Computed values

Compound & Symmetry & Method & Remark & Volume [Å³ per atom] \\
\hline
Ti2NO & R-3m & DFT-PBEsol & - & 9.5 \\
Fe2SSe & P4mm & PBE+D3(BJ) & doubtful & 16.5 \\